Computed values

Within HSE06 on r²SCAN geometries, a recoiling B atom in cubic BN [F-43m, cubic] (bonded to 4 N, 184-atom cell at 0 K, kicked about 3° off [111], 3° from pointing at a bonded neighbour, on a line that passes 0.1 Å from the N atom 1.6 Å ahead, one trajectory after a recoil of 39.1 eV) (remark: not checked against measurements) is found to have a maximum potential energy along the trajectory relative to the perfect crystal of 29.56 eV. A C atom (bonded to 3 H and Si; one of 2 alike) of intact adsorbed SiMe2(NMe2)2 on bare Pd(111) (coverage 0.95 per nm²) was studied in r²SCAN ΔSCF on r²SCAN+rVV10 geometries (remark: its lab check passed, but had no case like this), where its EB(C 1s) (EF = 0, calibrated to one experimental line) equals 284.23 eV. An In atom (neighbours O at 2.06, 2.08 and 2.08 Å; nearest metal In at 3.27 Å; 2.82 Å from the defect) with the most spin in its sphere at an O vacancy holding one H (charge 0; as H on metal; the missing O was bonded to 1 Ga and 2 Zn; nearest metals Ga at 1.9 Å, Zn at 2.0 Å, Zn at 2.3 Å, In at 2.8 Å and Zn at 3.5 Å) in amorphous In-Ga-Zn oxide (In:Ga:Zn = 1:1:4) was studied in LAK on r²SCAN geometries (remark: not checked against measurements; a learned potential made the glass; it may ionize in a larger cell; the isotropic part lacks core polarization; this form is never the stable one in HSE06), where its a_iso(¹¹⁵In) equals 4998 MHz, its principal hyperfine parameter Aii of ¹¹⁵In (smallest in magnitude) equals 4898 MHz, its intermediate-magnitude principal value of the ¹¹⁵In hyperfine tensor equals 4902 MHz and its ¹¹⁵In A-tensor principal value (largest by absolute value) equals 5193 MHz. gaseous GaCpMe (name: (cyclopentadienyl)(methyl)gallium) was studied in binary-encounter-Bethe (BEB) theory on G0W0 levels//ωB97X-D3(BJ) (remark: not checked against measurements), where its electron impact energy at maximum σ_ion equals 70 eV. Within r2SCAN, a nearest-neighbor P_Ge–N_O pair in alpha-quartz GeO₂ [P3₁21, trigonal] (charge 0, C1 symmetry, local vibrational mode: the highest of 7, shared by the defect's P and N) is found to have a kinetic energy distribution (KED) fraction for the N atom in the defect of 0.76, a kinetic energy distribution (KED) fraction for the P atom in the defect of 0.21 and an angle of the mode eigenvector to the crystallographic c axis at the defect's nitrogen atom of 47 degrees. gaseous Cu(nacnac)(SMe2) (name: (dimethyl sulfide)(N,N'-dimethyl-2,4-pentanediiminato)copper) was studied in binary-encounter-Bethe (BEB) theory on G0W0 levels//ωB97X-D3(BJ) (remark: not checked against measurements), where its peak value of the total electron ionisation cross-section Q_ion equals 39.2 Å² and its electron impact energy at maximum σ_ion equals 78 eV. Within rev-vdW-DF2, the reaction PtF₆* → PtF₅* + F* on Si-terminated PtSi(011) (axes b < a < c) precovered with 5.7 Cl per nm² (1.58 nm² cell) (remark: this method missed its lab check on clean surfaces' barriers; the surface itself rearranges; the layer rearranges into a higher form than its reference, and a lower one may exist; an adsorbed state may be short-lived; no saddle, as the path falls straight to the products; further bonds break past the saddle) is found to have an E_max(proposed path) − E(adsorbed reactant) of 0.02 eV. Within r²SCAN+rVV10//rev-vdW-DF2, the elementary step H₂O* + * → OH* + H* on Ir(100) (remark: not checked against measurements) is found to have a reaction energy E_rxn, non-interacting separate adsorbates of -0.57 eV. the HfSSe/HfS₂ heterobilayer (HfSSe on top, ordered S-Hf-Se from the bottom) under interlayer sliding from AbC AbC to AbC BcA stacking (sites lettered from the bottom, anions in capitals, strained to a common lattice) was studied in rev-vdW-DF2 (remark: not checked against measurements; sensitive to the choice of valence shells), where its interlayer binding energy per unit area in AbC AbC stacking equals 18.97 meV/Å², its barrier to interlayer sliding from the AbC AbC stacking order equals 29.22 meV per unit cell, its area-normalised sliding barrier from the AbC AbC stacking equals 2.539 meV/Å², its barrier to interlayer sliding from the AbC BcA stacking order equals 2.88 meV per unit cell and its maximum restoring shear stress for interlayer sliding away from AbC AbC stacking equals 472 MPa. Within ωB97M-V/SMD//B3LYP-D4, the aqueous cleavage of the Ga-O bond of Ga(OH)2(H2O)-OSi(OH)3 (a cluster model of a silicate of Ga) by H3PO4 (3 further explicit waters, etchant at 1 mol/L, a path on which the metal first binds the new group) (remark: this method missed its lab check; includes the metal's uptake of water; the metal may hold too few waters; forms with a further bridge, which can be much lower, were left out) is found to have a complexation free energy at 25 °C (reactant complex minus separated reactants) of -25.2 kJ mol⁻¹, a ΔG of the first intermediate (bond unbroken, new non-aqua ligand on the metal) vs. separated reactants at 25 °C of -0.5 kJ mol⁻¹, a ΔG‡(TS2, H transfer) measured from the separated reactants at 25 °C of 2.0 kJ mol⁻¹, a G_rel of intermediate 2 after coordination of a new non-water ligand to the metal and before bond cleavage (25 °C, reference: separated reactants) of -42.7 kJ mol⁻¹, an IM3 free energy (ΔG) measured from the separate reactants at 25 °C with a new group other than water attached to the metal before bond cleavage of -23.2 kJ mol⁻¹ and a G_rel of the 4th TS (Ga–O bond-breaking step, 25 °C, separated reactants as reference) of -12.1 kJ mol⁻¹. Within HSE06 on r²SCAN+rVV10 geometries, h-BN-like ZnO with 25% Be substitution on the cation sublattice, layers constrained to be planar (clamped to the wurtzite phase's (0001) plane at -3% biaxial strain, one quasi-random Zn36Be12O48 cell) (remark: this method missed its lab check) is found to have a calculated bandgap (counting any defect levels) of 3.14 eV. Within HSE06, Lu on Hf's site next to Ti on Hf's site in monoclinic HfO2 [P21/c] (charge 0, spin 1/2, about C1 symmetry) is found to have a spin population summed over all Hf atoms of -0.02 electrons, a spin population summed over all Lu atoms of 0.00 electrons, a spin population summed over all O atoms of 1.06 electrons and a spin population summed over all Ti atoms of -0.03 electrons. Within LAK on r²SCAN geometries, an O atom (bonded to 3 In and 1 Zn; 2.51 Å from the defect) at an O vacancy with one H 2.2 Å away (charge -1; as H on metal; the missing O was bonded to 4 In; the metals nearest to the vacant site are In at 1.8 Å, In at 2.0 Å, In at 2.4 Å, In at 2.6 Å and In at 3.7 Å) in amorphous In-Ga-Zn-O (In:Ga:Zn = 3:1:1) (remark: such values missed their lab check; a learned potential made the glass; it may ionize in a larger cell; metals trap two of the electrons, and in HSE06 such forms are almost never as stable as charge +1) is found to have a NQCC C_Q for ¹⁷O of 2.42 MHz. Within DD-PBE0 on HSE06 geometries, Pd_Al in w-AlN (charge 0, spin 3/2, about C3v symmetry, nucleus: Al with 4 N at 1.87 to 1.90 Å, 3.11 Å from the atom with the most spin, mean of 3 alike) is found to have a ²⁷Al quadrupolar coupling constant of 2.47 MHz and a Voronoi atomic spin population ρ of 0.006 electrons. 1.4×10²¹ cm⁻³ Be-doped GaAlAs₂ (P-4m2 host, Al-site dopant fraction 12.5%) (ordered alloy, periodic array of neutral dopants, at the undoped r2SCAN lattice, no spin-orbit coupling) was studied in LAK on r²SCAN geometries (remark: not checked against measurements), where its penetration of the Fermi level into the valence band of the impurity-free host with as many holes in a uniform negative background equals 0.284 eV. Within r²SCAN+rVV10//rev-vdW-DF2, CH₃CHCHC(ads) → CH₂CHCHC(ads) + H(ads) on NiSi(010) (Ni/Si termination, b < a < c) (remark: not checked against measurements) is found to have a reaction energy E_rxn, non-interacting separate adsorbates of -0.09 eV. RuCp2 adsorbed on fluorinated MgO(111), with 13.1 bridging F per nm² (coverage 1.09 per nm², intact) was studied in HSE06-D3//r²SCAN+rVV10 (remark: not checked against measurements), where its adsorption energy (negative if bound) equals -0.53 eV. Within r2SCAN, the polar Pca2₁ phase of HfO₂ with 12.5 cat.% La and compensating vacancies on 3.12% of O sites (clamped to the polar phase's (001) plane at +2% biaxial strain, in its own lowest orientation, one quasi-random Hf28La4O62 cell) (remark: not checked against measurements; the polar phase is strongly distorted) is found to have an energy relative to the polar orthorhombic Pca2_1 film of -13.5 meV per formula unit. Within PBEsol on r²SCAN geometries, Rh migration by the vacancy mechanism in CoSi2 [Fm-3m] (starting from Rh on Si's site and a vacancy of Si, whose lowest pair has Rh moved to Co's site) (remark: the same calculation in r2SCAN missed its lab check; an upper bound; a lower path may be missing) is found to have an extrinsic diffusion activation energy (fixed vacancy concentration) of 1.32 eV. Within HSE06, Re_Si in 4H-SiC [P6₃mc, hexagonal] (4H polytype, charge +2, spin 1/2, on the quasi-cubic site of Si, about C1 symmetry, nucleus: Si with 4 C at 1.87 to 1.94 Å, 3.18 Å from the atom with the most spin) is found to have a Voronoi atomic spin population ρ of 0.015 electrons, a s-projected spin magnetization within the atom's PAW sphere of 0.003 electrons, a p-orbital spin population in the atom's PAW sphere of 0.008 electrons and a d-orbital spin population in the atom's PAW sphere of 0.001 electrons. The reaction Hf-O + H2S → Hf-SH + H-O of one molecule with one Hf-O bond in vitreous HfSiO₄ (at one 2.07 Å bond picked as typical, with the attacked Hf bonded to 6 O, and the leaving O to 1 Si and 2 Hf at angles of 100° and 141° to the bond) was studied in rev-vdW-DF2 on r²SCAN+rVV10 geometries (remark: the same calculation in r2SCAN+rVV10 missed its lab check on reaction energies; a learned potential made the glass; other bonds change too; the search is unsure in glasses with a metal; the attacked bond doesn't fully break), where its net reaction energy E_rxn (reference: molecule in vacuum and empty glass matrix, negative values favorable) equals 0.93 eV. Within HSE06, the polar Pca2₁ phase of HfO₂ with 6.25 cat.% La and compensating vacancies on 1.56% of O sites, the La filling adjacent cation planes perpendicular to b in turn (stress-free, Hf30La2O63 cell) is found to have an εr^S (static, mean) of 22.5, a static dielectric constant along the long a axis at fixed strain of 19.8, a low-frequency dielectric constant along [010], clamped cell of 23.7 and an εcc(0) at fixed strain, c being the polar axis of 24.2. Se on O's site in α-Al2O3 [R-3c] (charge +4, Se relaxed off the site, like an interstitial beside a vacancy, no free-carrier scattering, 1e20 defects/cm³) was studied in HSE06 (partly with r²SCAN force constants) + T-matrix and Boltzmann transport (remark: the same calculation in r2SCAN missed its lab check on dopants that give free carriers; the defect's scattering is probably a little low), where its average inverse relaxation time for phonon-defect scattering at 2 THz equals 4.2 ns⁻¹, its average inverse relaxation time for phonon-defect scattering at 3 THz equals 64 ns⁻¹, its average inverse relaxation time for phonon-defect scattering at 4 THz equals 190 ns⁻¹, its average inverse relaxation time for phonon-defect scattering at 6 THz equals 400 ns⁻¹, its average inverse relaxation time for phonon-defect scattering at 8 THz equals 370 ns⁻¹ and its average inverse relaxation time for phonon-defect scattering at 12 THz equals 310 ns⁻¹. Within ωB97M-V/C-PCM//B3LYP-D4, the aqueous cleavage of the Si-Si bond of SiF-Si across the dimer of a nine-atom cage cut from Si(100) and capped with H (a cluster model of silicon) by water (3 further explicit waters, in pure water, associative path) (remark: this method missed its lab check; the change with temperature is unreliable) is found to have a base-10 logarithm of the per-bond Eyring rate (s⁻¹) in neat water at 80 °C of -1.5 and a base-10 logarithm of the per-bond Eyring rate (s⁻¹) in neat water at 160 °C of -0.5. Within LAK on r²SCAN geometries, a Zn atom (bonded to 4 O; 2.84 Å from the defect) at an O vacancy holding two H (charge +2; as one H on metal and a hydroxyl; the missing O was bonded to 2 In and 1 Ga; nearest metals In at 2.0 Å, In at 2.1 Å, Ga at 2.8 Å, Ga at 3.0 Å and Ga at 3.4 Å) in amorphous In-Ga-Zn-O (In:Ga:Zn = 3:2:1) (remark: such values missed their lab check; a learned potential made the glass; the sign means little, as η is near 1) is found to have a C_Q (e²qQ/h) of ⁶⁷Zn of 22.9 MHz. An O atom (bonded to 1 Ti at 2.04 Å, 2 Hf at 2.12 to 2.20 Å and 1 La at 2.51 Å; bonded to the added La; 2.1 Å into the amorphous HfO2 from the electrode's outer plane) at La on Hf's site (2.7 Å into the amorphous HfO2 from the electrode's outer plane) in a stack of amorphous HfO₂ capacitor with Ti₃AlC(001) electrodes was studied in PBEsol ΔSCF on r²SCAN geometries (remark: atoms' shifts narrowly missed their lab check; one small model of the interface; the stack's own moments are left out), where its EB(O 1s, with defect) − EB(O 1s, same atom without defect) equals -0.32 eV, its ΔEB^initial(O 1s) vs. the same atom without the defect equals -0.34 eV and its O 1s chemical shift due to final-state effects, relative to the same atom in the defect-free system equals 0.02 eV. Within r²SCAN+rVV10, Hf₀.₅Zr₀.₅O₂ in the monoclinic P21/c phase, Ta substituting on 12.5% of cation sites and N on 6.25% of anion sites (stress-free, one quasi-random Hf14Zr14Ta4O60N4 cell) is found to have an angle between the a and c axes of the monoclinic cell (β) of 99.3 degrees and a volume/cation of 34.37 Å3. A free-standing 0.95 nm diameter [0001] nanowire of hexagonal VSi₂ [P6₂22, hexagonal] (36 atoms per repeat, as V12Si24) was studied in RPBE on rescaled r²SCAN geometries, where its DOS at EF equals 0.430 states/(eV atom). Within harmonic transition-state theory on optB88-vdW//rev-vdW-DF2, the reaction Ni(tmeda)Cl2* → NiCl2* + tmeda* on Al/Ni-terminated NiAl(110) precovered with 3.0 CH3CH(CH2)CH3 per nm² (1.64 nm² cell, tmeda: tetramethylethylenediamine) (remark: the same calculation in rev-vdW-DF2 missed its lab check on clean surfaces' barriers; the path may rise further; only an estimate, as no saddle converged; may be too fast, as any rise to the separated fragments isn't counted) is found to have a log10(kf/s⁻¹) at 200 °C of 5.0, a log10(kf/s⁻¹) at 300 °C of 6.3 and a log10(kf/s⁻¹) at 400 °C of 7.2. A nearest-neighbor V_O–Li_Ga pair in monoclinic Ga₂O₃ (charge -1, spin 1/2, on the O site with 3 Ga at a mean 1.91 Å and the Ga site with 6 O at a mean 2.00 Å, about C1 symmetry, nucleus: O with 3 Ga at 1.84 to 1.94 Å, 1.86 Å from the atom with the most spin) was studied in PBEsol on HSE06 geometries (remark: this charge is never the stable one), where its ¹⁷O Fermi contact term equals -52.1 MHz, its A_dip(¹⁷O) (A∥ = A_iso + 2A_dip) equals -11.4 MHz, its quadrupolar coupling constant χ of oxygen-17 equals 6.55 MHz and its Voronoi atomic spin population ρ equals 0.073 electrons. Within transition-state theory with Eckart tunneling on r²SCAN-D4//ωB97X-D3(BJ), the gas-phase reaction W(NH₂)Cl₄ + NH₃ → W(NH₂)₂Cl₃ + HCl (remark: the same calculation in ωB97M-V missed its lab check on rates; strong spin-orbit coupling is left out) is found to have a log10(k∞/cm³ molecule⁻¹ s⁻¹) at 100 °C of -17.3, a log10(k∞/cm³ molecule⁻¹ s⁻¹) at 200 °C of -16.5, a log10(k∞/cm³ molecule⁻¹ s⁻¹) at 300 °C of -16.0 and a log10(k∞/cm³ molecule⁻¹ s⁻¹) at 400 °C of -15.5. An O atom (bonded to 2 In and 2 Zn; 2.76 Å from the defect) at interstitial H (charge -1; as a hydroxyl; nearest metals Zn at 2.2 Å, Zn at 2.4 Å, In at 2.5 Å, Zn at 2.7 Å and In at 2.7 Å) in amorphous In-Ga-Zn-O (In:Ga:Zn = 5:1:6) was studied in r2SCAN (remark: not checked against measurements; a learned potential made the glass; it may ionize in a larger cell; metals trap two of the electrons, and in HSE06 such forms are almost never as stable as charge +1; without the cell's charged background, about 0.2 eV higher per unit of positive charge; with the core hole its sign may differ), where its initial-state ΔBE(O 1s) vs. the O mean in the defect-free film equals -0.22 eV and its initial-state contribution to the O 1s binding energy shift, referenced to the same atom with no defect present equals 0.20 eV.